| crystal | space group | system | method | remark | result |
|---|---|---|---|---|---|
| RuHF$_4$* on Al/Ru-terminated RuAl(110) | - | - | rev-vdW-DF2 | - | Ru–H bond length in the adsorbate 1.73 angstrom |
| loss of one H atom from adsorbed CoH(PF$_3$)$_3$ to the Co(0001) surface, leaving Co(PF$_3$)$_3$* and H* | - | - | harmonic transition-state theory on optB88-vdW//rev-vdW-DF2 | the same calculation in rev-vdW-DF2 missed its lab check on barriers | log₁₀ of the forward rate constant k$_f$ (s⁻¹) at 200 °C 10.2; log₁₀ of the forward rate constant k$_f$ (s⁻¹) at 300 °C 10.6; log₁₀ of the forward rate constant k$_f$ (s⁻¹) at 400 °C 10.8 |
| TiF$_4$(ads) → TiF$_3$(ads) + F(ads) on Al-terminated Al$_3$Ti(110), CH$_3$CH(CH$_2$)CH$_3$-precovered at 3.6 nm⁻² | - | A = 1.4 nm² | harmonic transition-state theory on RPBE//rev-vdW-DF2 | the saddle has no imaginary mode on a rigid slab; the layer rearranges into a higher form than its reference, and a lower one may exist; may be too fast, as any rise to the separated fragments isn't counted | log10 of the reactive sticking coefficient at 300 °C, neglecting site blocking by the layer -15.9 |
| SiH2I2 adsorbed on fluorinated bixbyite Y2O3(111), with 3.1 bridging F per nm² | - | coverage 0.52 per nm², reacted: split into SiH2I (on O and Y) and I (on Y), 1 I-Si bond opened | r²SCAN+rVV10 | not checked against measurements; other products may be lower | adsorption energy of the reacted state relative to the gas-phase molecule (negative if exothermic) -3.36 eV |
| the gas-phase dissociative ionization e⁻ + NiCl2(tmeda) → NiCl2 + tmeda⁺ + 2 e⁻ | - | tmeda: tetramethylethylenediamine | ωB97M-V//ωB97X-D3(BJ) | not checked against measurements | thermochemical reaction threshold ΔE(0 K) 9.58 eV |
| 2H-MoTe$_2$ | P6$_3$/mmc | La$_{Mo}$ center | DFT-HSE06 | the carriers may be the host's own; not checked against measurements | ZPL energy for electron capture by the 0 charge state 0.79 eV; d$_{FC}$ (electron capture, initial charge state 0) 0.08 eV; PL peak position for radiative electron capture by the 0 charge state 0.71 eV; emission linewidth at room temperature for electron capture by the 0 charge state 0.15 eV |
| non-crystalline In–Ga–Zn oxide with [In]:[Ga]:[Zn] = 4:1:1 | - | In atom (neighbours O at 2.14, 2.16, 2.16, 2.21, 2.34 and 2.39 Å; nearest metal Zn at 3.07 Å; 2.65 Å from the defect) at interstitial H (charge +1; as a hydroxyl; nearest metals In at 2.5 Å, In at 2.6 Å, In at 2.6 Å, In at 2.7 Å and Ga at 2.8 Å) | r²SCAN ΔSCF | not checked against measurements; a learned potential made the glass; without the cell's charged background, about 0.2 eV higher per unit of positive charge | In 3d binding energy relative to the average for indium in the defect-free film 0.50 eV |
| Al(C2H5)3 adsorbed on Al-terminated θ-CuAl2(001) precovered with 1.1 hfac per nm² | - | 1.83 nm² cell, hfac: hexafluoroacetylacetonate | r²SCAN+rVV10//rev-vdW-DF2 | the same calculation in rev-vdW-DF2 missed its lab check on clean surfaces; the surface itself rearranges | E$_{ads}$ (negative if bound) -1.42 eV |
| polar o-HfO$_2$ with 6.25% of the cations replaced by Sc and 1.56% of the O sites left vacant as compensation | - | (001) film, in-plane biaxial strain +1%, a single quasi-random Hf$_{30}$Sc$_2$O$_{63}$ configuration, best (lowest) unconstrained path found for reversing P in 32 f.u. | r²SCAN+rVV10 | - | V/N$_{cation}$ at the transition state 33.66 Å^3; theoretical bandgap energy (at the transition state) 4.2 eV |
| interfacial Ge dangling bond (O₂Ge back-bonds) at the Ge(001)/GeO$_2$ interface, structural model 2 | - | 1.1 Å into the amorphous GeO2 from interface 1, total charge 0, reaction: Ge-H + H′2 → Ge-H′ + HH′ | r²SCAN + transition-state theory with a kT/h prefactor | one path at one site in one model; not checked against measurements | log10 of the zero-point-energy-corrected forward reaction frequency in Hz (s⁻¹) at 125 °C -21.2; log10 of the zero-point-energy-corrected forward reaction frequency in Hz (s⁻¹) at 400 °C -7.0; log10(k$_{rev}$/s⁻¹) with zero-point energy correction at 125 °C -14.6; log10(k$_{rev}$/s⁻¹) with zero-point energy correction at 400 °C -3.1 |
| non-crystalline In-Zn oxide of metal composition In:Zn = 1:5 | - | O atom (bonded to 4 Zn; 2.82 Å from the defect) at interstitial H (charge -1; as a hydroxyl; nearest metals Zn at 2.2 Å, Zn at 2.3 Å, Zn at 2.4 Å, Zn at 2.4 Å and Zn at 2.5 Å) | DFT-r2SCAN | such values missed their lab check; a learned potential made the glass; metals trap two of the electrons, and in HSE06 such forms are almost never as stable as charge +1; includes a lasting rearrangement of the glass | ¹⁷O C_Q -2.95 MHz; η (EFG) 0.16 |
| alpha-MoB | - | - | DFT-r2SCAN | not checked against measurements | open-sheet share of the Fermi surface area 99 % |
| Si vacancy near the interface of nitridated SiO$_2$ with the polar faces of 4H-SiC | - | 6.4 Å into the 4H-SiC from interface 2, the C face, (000-1), of 4H-SiC against nitrided SiO2, at a site bonded to 4 C | DFT-r2SCAN | one site in one model; a metastable level in HSE06; the defect moves or rebonds away from this site; the same calculation in HSE06 missed its lab check | E$_t$ − E$_v$ (+1/-1), 4H-SiC 1.41 eV |
| initially clean Rh(111) after adsorption of 12.1 S atoms per nm² | - | cell area 0.75 nm² | rev-vdW-DF2//r²SCAN+rVV10 | a rebuilt layer, which a real surface needn't reach; r2SCAN+rVV10 missed its lab check on level shifts; r2SCAN+rVV10's magnetism here may be an artefact | vacuum level relative to the Fermi level 5.03 eV; ΔWF vs. unmodified surface -0.41 eV |
| amorphous In-Zn oxide (In:Zn = 5:1) | - | In atom (bonded to 5 O; to 6 O without the defect; 2.50 Å from the defect) at an O vacancy with one H 4.1 Å away (charge +1; as H on metal; the missing O was bonded to 4 In; the metals nearest to the vacant site are In at 2.2 Å, In at 2.3 Å, In at 2.5 Å, In at 2.7 Å and Zn at 2.9 Å) | LAK on r²SCAN geometries | such values missed their lab check, which had only other elements; a learned potential made the glass; the sign means little, as η is near 1 | ¹¹⁵In quadrupole coupling C_Q (eQV_zz/h) -232 MHz |
| aqueous-phase Ge–O bond scission in the cluster model Ge(GeH$_3$)(OH)$_2$–OGeH$_3$ of native GeOx, etchant HF$_2$⁻ | - | microsolvated by 3 extra waters, 1 mol/L etchant, associative route | LC-ωPBE-D3(BJ)/SMD//B3LYP-D4 | this method missed its lab check | G$_{rel}$ of the reactant complex (RC) at 25 °C, with the infinitely separated reactants set to zero 19.2 kJ mol⁻¹; Gibbs energy of activation Δ‡G for TS1 measured from the isolated reactants (formation of the Ge-F bond, 25 °C) 43.5 kJ mol⁻¹; Gibbs free energy change for forming the intermediate adduct from the separated reactants at 25 °C 36.5 kJ mol⁻¹; Gibbs free energy of TS2 (Ge–O bond cleavage with H transfer) relative to the separated reactants at 25 °C 49.9 kJ mol⁻¹; G(product complex) − G(separated reactants) at 25 °C 32.2 kJ mol⁻¹ |
| parallel-aligned van der Waals bilayer of WSi$_2$N$_4$ with an AbBcBbA bottom layer and a BcCaCcB top layer | - | P = 1 GPa along the layer normal, ABC notation starting at the bottom, uppercase for anion sites | HSE06 on r²SCAN+rVV10 geometries | not checked against measurements | theoretical bandgap energy 2.5 eV |
| non-crystalline In–Ga–Zn oxide with [In]:[Ga]:[Zn] = 1:4:1 | - | O atom (bonded to 2 Ga and 1 Zn; 3.20 Å from the defect) at interstitial H (charge +1; as a hydroxyl; nearest metals Zn at 2.4 Å, In at 2.7 Å, In at 2.8 Å, Zn at 2.9 Å and Ga at 3.2 Å) | DFT-r2SCAN | not checked against measurements; a learned potential made the glass; without the cell's charged background, about 0.2 eV higher per unit of positive charge; with the core hole its sign may differ | initial-state contribution to the O 1s binding energy shift from the average over O atoms in the defect-free film 0.34 eV; initial-state oxygen 1s core-electron binding energy minus that of the same atom without the defect 0.11 eV |
| zinc-blende Si$_{0.5}$Ge$_{0.5}$ | - | P$_{Ge}$–Ga$_{Si}$, an ordered alloy, charge 0, C3v symmetry, atom: the defect's P, with 3 Si and 1 Ga as neighbours | DFT-r2SCAN | - | highest local vibrational mode (LVM) frequency with only this atom allowed to move 328 cm-1; middle principal Einstein frequency of the atom with the rest of the lattice held fixed 328 cm-1; Einstein-oscillator wavenumber ν̃_E for one atom vibrating along its axis of smallest force constant in an otherwise rigid lattice 311 cm-1 |
| Pbcn-phase HfO$_2$ with Mg and Nb substituting 6.25% and 12.5% of the cations, respectively | - | zero external stress, random alloy modelled by one Hf$_{26}$Nb$_4$Mg$_2$O$_{64}$ SQS | DFT-PBEsol | not checked against measurements | theoretical bandgap energy (counting any defect levels) 3.3 eV |
| gas-phase dissociative electron attachment e⁻ + W(CO)4(NMe3) → W(CO)3(NMe3)⁻ + CO | - | - | r²SCAN-D4//ωB97X-D3(BJ) | not checked against measurements | thermochemical reaction threshold ΔE(0 K) 1.01 eV |
| fluorinated monoclinic HfO2(-111), with 18.3 F per nm², after adding 3.1 HF per nm² | - | one impact of a neutral 25 eV Ar atom, normal incidence, impact parameter 1.60 Å to F (2.5 Å below the top) and 0.76 Å to another F (3.6 Å below the top), slab at 0 K, depths below the host's highest atom, negative above it | r²SCAN molecular dynamics | one trajectory, not a mean | projectile d$_{NN}$ (t = 364.4 fs) 3.93 angstrom |
| BiSbTe3 | P2/m | interstitial H, an ordered alloy, with the pure elements as reservoirs | DFT-HSE06 | an unsure finite-size correction; a lower state may be missing; not checked against measurements | midgap formation energy 0.91 eV; equilibrium charge state for a mid-gap Fermi level 1 e; formation energy E$_f$ of the defect with charge +1 for a Fermi level at the top of the valence band 0.59 eV; formation energy E$_f$ of the defect with charge -1 for a Fermi level at the top of the valence band 1.64 eV |
| wet-etch step in which aqueous OH⁻ and N(CH$_3$)$_4$⁺ together break the Ge-Si bond of the SiGe model GeH$_2$(OH)-SiH$_3$ | - | 3 additional explicit water molecules, 1 M preassociated etchant, associative pathway | PBE0-D3(BJ)/SMD//B3LYP-D4 | this method missed its lab check | G$_{rel}$ of the reactant complex (RC) at 25 °C, with the infinitely separated reactants set to zero 0.9 kJ mol⁻¹; first transition-state free energy with respect to infinitely separated reactants (germanium–oxygen bond formation and hydrogen transfer, 25 °C) 32.1 kJ mol⁻¹; relative free energy ΔG of the adduct IM1 at 25 °C (separated reactants taken as zero) 29.4 kJ mol⁻¹; ΔG of TS2 vs. separated reactants (Ge–Si cleavage, 25 °C) 85.8 kJ mol⁻¹; Gibbs energy of the 2nd intermediate with respect to the infinitely separated reactants at 25 °C (bond ruptured, new group attached to the centre) 66.0 kJ mol⁻¹; Gibbs free energy change at 25 °C from the isolated reactants to the third transition state (transfer of hydrogen) 76.5 kJ mol⁻¹ |